Formula & Symmetry & Case & Method & Remark & Result & expt. \\
\hline
WC-type ZrTe & - & - & r²SCAN+rVV10 & - & shear modulus 61 GPa; Young's modulus 153 GPa & - \\
BaSi2S5 & I-42m & - & DFT (r2SCAN) & - & formation energy -1.21 eV/atom & - \\
ZnBe$_3$Te$_4$ & P3m1 & - & r²SCAN+rVV10 & - & magnetic moment 0.00 μB/atom & - \\
Y3NiPd & R-3 & - & DFT (r2SCAN) & - & density 6.09 g/cm³; energy above competing phases 28 meV/atom; cohesive energy 4.72 eV/atom; states at Fermi level 1.05 per eV per atom & - \\
Hf3Au4Sn4 & I-42m & neutral Sn vacancy & DFT (r2SCAN) & - & change of the net moment by a vacancy 0.00 μB & - \\
Li$_6$HfZr$_2$N$_6$ & P$\bar{3}$1m & - & DFT (r2SCAN) & - & magnetic moment 0.00 μB/atom & - \\
Ti3Al6Ge & Cmmm & (131) surface & DFT (PBEsol) & - & work function 4.23 eV & - \\
HgZn$_2$Be$_2$S$_5$ & P2/c & - & r²SCAN+rVV10 & - & volume 18.4 Å³/atom & - \\
In$_3$SbAs$_2$ & Cmc2$_1$ & - & r²SCAN+rVV10 & - & magnetic moment 0.00 μB/atom & - \\
LaTi$_3$NbN$_5$ & Pmmn & - & r²SCAN, harmonic & - & lowest optical phonon at Γ (negative if imaginary) by r2SCAN 59 cm⁻¹; highest phonon at Γ without the LO shift by r2SCAN 562 cm⁻¹; lowest phonon among the waves that double the cell (negative if imaginary) by r2SCAN 24 cm⁻¹; most imaginary phonon (negative, or 0 if there is none) by r2SCAN 0 cm⁻¹; top of the phonon spectrum by r2SCAN 652 cm⁻¹; mean phonon frequency by r2SCAN 344 cm⁻¹ & - \\
Mg$_2$TlSn$_2$As$_5$ & C2 & (011) slab & DFT (r2SCAN) & may be polar & surface energy 0.58 J/m2 & - \\
PuCl5 & C2/c & - & hybrid DFT (HSE06) & - & calculated least direct gap 2.03 eV; calculated band gap with spin-orbit coupling 2.03 eV & - \\
Lu$_2$MgSiC & Cmcm & - & DFT (r2SCAN) & - & magnetic moment 0.00 μB/atom & - \\
Lu$_2$ZnSe$_4$ & P$\bar{3}$m1 & - & r²SCAN+rVV10 & - & calculated band gap 1.78 eV & - \\
Zr4Si4As2SeS & P4mm & - & DFT (r2SCAN) & - & shear modulus 87 GPa; Young's modulus 211 GPa & - \\
Th4Ir3 & I-43d & - & DFT (r2SCAN) & - & formation energy -0.90 eV/atom & - \\
Li$_6$BiTaO$_8$ & P2 & - & hybrid DFT (HSE06) & - & formation energy -2.04 eV/atom & - \\
BiCuO2 & P21/m & - & hybrid DFT (HSE06) & - & calculated least direct gap 2.46 eV; density 7.50 g/cm³; energy above competing phases 29 meV/atom & - \\
PtCu & P4/mmm & - & DFT (r2SCAN) & - & density 15.93 g/cm³; energy above competing phases 31 meV/atom; cohesive energy 4.94 eV/atom; states at Fermi level 0.79 per eV per atom & PtCu (rhombohedral mineral, R-3m): density 15.63 g/cm³ (calculated from X-ray cell) \\
Be2Al3As3Te2 & Imm2 & (100) surface & DFT (r2SCAN) & on (100), with the saddle 0.81 eV below the gas & barrier to splitting gaseous NH3 in r2SCAN 0.00 eV & - \\
ordered CoGa$_{0.75}$Al$_{0.25}$ & I4/mmm & - & DFT (r2SCAN) & - & formation energy -0.28 eV/atom & - \\
Ni20Zn2GaB6 & Fm-3m & - & DFT (r2SCAN) & - & shear modulus 91 GPa; Young's modulus 242 GPa & - \\
BeRh$_2$O$_4$ & Pnma & - & hybrid DFT (HSE06) & - & calculated least direct gap 2.94 eV; density 6.94 g/cm³; energy above competing phases -50 meV/atom & - \\
AgPd7S8 & P2/m & - & DFT (r2SCAN) & - & density 6.53 g/cm³; energy above competing phases 23 meV/atom; cohesive energy 3.85 eV/atom; states at Fermi level 0.25 per eV per atom & - \\
MgAuGa & Pnma & (112) surface & DFT (r2SCAN) & - & work function 4.13 eV & - \\
PdPt$_4$Te$_8$ & P$\bar{3}$m1 & - & r²SCAN+rVV10 & - & magnetic moment 0.00 μB/atom & - \\
W$_9$Al & P4/mmm & - & DFT (r2SCAN) & - & density 17.70 g/cm³; cohesive energy 7.48 eV/atom; states at Fermi level 0.542 per eV per atom & - \\
AgRh$_2$Te$_4$ & C2/m & - & r²SCAN+rVV10 & - & volume 23.6 Å³/atom & - \\
Ba$_3$Ta$_4$O$_{12}$ & Im$\bar{3}$m & (211) slab & DFT (r2SCAN) & - & surface energy 1.39 J/m2 & - \\
CoGa2 & P4/mmm & - & DFT (r2SCAN) & - & shear modulus 72 GPa; Young's modulus 184 GPa & - \\
W$_2$NiRu & Pmmn & (010) slab, nonmagnetic calculation & DFT (r2SCAN) & - & work function 4.90 eV & - \\
CsCl-type RhIn & Pm-3m & (110) surface & RPBE & - & adsorption energy of H by RPBE -0.23 eV & - \\